- Cr3WMo2C6 [#156], Mn incorporated on the Cr sublattice (site 2 of 3), doped with 16.7% manganese: PBEsol density of states within about 0.4 eV of the Fermi energy 0.336 states/eV per atom
- Ta2WMoS8 [Imm2], P substituting for S (site 3 of 4), 1 in 16: LDA density of states within about 0.4 eV of the Fermi energy 0.348 states/eV per atom
- Pd6Au5Ag [#10]: r2SCAN+SOC density of states within about 0.4 eV of the Fermi energy 0.739 states/eV per atom
- Sc6Ru5Fe [#12], Pd incorporated on the Ru sublattice (site 1 of 3), site fraction 1/10: LDA (VWN) density of states within about 0.4 eV of the Fermi energy 0.888 states/eV per atom, spin polarisation near the Fermi level -34.96 %, total spin moment ms of the cell 4.175 Bohr magnetons, highest spin magnetic moment among all atomic sites 2.025 Bohr magnetons
- Cr3Si-type Nb3Rh: rev-vdW-DF2 density of states within about 0.4 eV of the Fermi energy 0.934 states/eV per atom
- Ag3PSe4 [#215]: r2SCAN density of states within about 0.4 eV of the Fermi energy 0.174 states/eV per atom
- Ba2RuRhGe2 [P-4m2], neutral Ge-on-Rh antisite, 24-atom cell: PBEsol density of states within about 0.4 eV of the Fermi energy 0.688 states/eV per atom
- LaAu10Ag2 [P-1], Li substituting for Ag, 1 in 4: HISS density of states within about 0.4 eV of the Fermi energy 0.238 states/eV per atom
- Hf5C4N [#12], Mo incorporated on the Hf sublattice (site 1 of 3), site fraction 1/15: PBEsol density of states within about 0.4 eV of the Fermi energy 0.212 states/eV per atom
- Zr4CuAs [#124], Li incorporated on the Cu sublattice, site fraction 1/4: GAM density of states within about 0.4 eV of the Fermi energy 0.933 states/eV per atom
- Nb3Ru4In [#166], Co incorporated on the Ru sublattice (next to 1 In, 7 Nb and 6 Ru), site fraction 1/16: optB88-vdW density of states within about 0.4 eV of the Fermi energy 0.779 states/eV per atom
- CaRhN [P42/mmc], neutral C interstitial, 24-atom cell: PBEsol density of states within about 0.4 eV of the Fermi energy 0.414 states/eV per atom
- Ca3Ag4Al7 [#2]: rMS-RPBEl density of states within about 0.4 eV of the Fermi energy 0.369 states/eV per atom
- RuRh2Co2 [#156]: PBEsol density of states within about 0.4 eV of the Fermi energy 1.242 states/eV per atom, spin polarisation near the Fermi level -6.46 %, highest spin magnetic moment among all atomic sites 1.738 Bohr magnetons
- Mo2C [Pbcn], Cl substituting for C, 1 in 8: r2SCAN density of states within about 0.4 eV of the Fermi energy 0.573 states/eV per atom
- HfAgGe2 [P4/nmm], Si substituting for Ge (next to 4 Ge and 4 Hf), 1 in 16: BEEF-vdW density of states within about 0.4 eV of the Fermi energy 0.403 states/eV per atom
- TiMo3Te8 [#25], neutral Mo monovacancy (site 2 of 3), supercell size: 24 atoms: rVV10 density of states within about 0.4 eV of the Fermi energy 0.779 states/eV per atom
- CuAl2Se4 [#111], P incorporated on the Se sublattice, site fraction 1/16: HSE06 density of states within about 0.4 eV of the Fermi energy 0.308 states/eV per atom
- CaPd2P2 [#10], neutral P-on-Pd antisite (site 2 of 2), supercell size: 30 atoms: PBEsol density of states within about 0.4 eV of the Fermi energy 0.356 states/eV per atom
- MoRh2 [#62], Fe incorporated on the Rh sublattice (site 1 of 2), site fraction 1/16: PBEsol density of states within about 0.4 eV of the Fermi energy 0.691 states/eV per atom
- Ge3Bi2S6 [#160], neutral Bi self-interstitial, supercell size: 33 atoms: OFR2 density of states within about 0.4 eV of the Fermi energy 0.166 states/eV per atom
- MnB (manganese monoboride) [#63], Fe incorporated on the Mn sublattice, site fraction 1/12: PBEsol density of states within about 0.4 eV of the Fermi energy 0.646 states/eV per atom, spin polarisation near the Fermi level 16.36 %, total spin moment ms of the cell 19.27 Bohr magnetons, highest spin magnetic moment among all atomic sites 1.656 Bohr magnetons
- Rh3Al [#127], neutral Rh monovacancy (13-fold site), supercell size: 32 atoms: LDA density of states within about 0.4 eV of the Fermi energy 0.926 states/eV per atom
- ThRh2B2C [#139], Ga incorporated on the B sublattice, site fraction 1/10: PBEsol density of states within about 0.4 eV of the Fermi energy 0.249 states/eV per atom
- Co2AgAl3 [#123], neutral Al monovacancy (8-fold site), supercell size: 24 atoms: PBEsol density of states within about 0.4 eV of the Fermi energy 0.422 states/eV per atom
- In5Sn3 [#123]: LDA (VWN) density of states within about 0.4 eV of the Fermi energy 0.473 states/eV per atom
- Ga5AlN5As [#8], C incorporated on the N sublattice (site 3 of 5), site fraction 1/15: r2SCAN density of states within about 0.4 eV of the Fermi energy 0.024 states/eV per atom
- Zr3NiLiCuAl3 [P-62c]: PBEsol density of states within about 0.4 eV of the Fermi energy 0.638 states/eV per atom, Zr3NiCu2Al3–Zr3NiLi2Al3 mixing energy (P-62m endmembers as reference) 6.871 meV/atom
- PtCu2Al [#119], Ge incorporated on the Al sublattice, site fraction 1/8: r2SCAN density of states within about 0.4 eV of the Fermi energy 0.335 states/eV per atom
- SrPdAuAsSb [P4/nmm]: rVV10 density of states within about 0.4 eV of the Fermi energy 0.414 states/eV per atom
- Lu5Ga3O [#69], neutral Ga monovacancy (14-fold site), supercell size: 36 atoms: r2SCAN+rVV10 density of states within about 0.4 eV of the Fermi energy 0.565 states/eV per atom
- NbWIr3Co3 [#38], Rh incorporated on the Ir sublattice (site 1 of 2), site fraction 1/12: HSEsol density of states within about 0.4 eV of the Fermi energy 0.288 states/eV per atom, spin polarisation near the Fermi level 4.85 %, total spin moment ms of the cell 12.93 Bohr magnetons, highest spin magnetic moment among all atomic sites 1.784 Bohr magnetons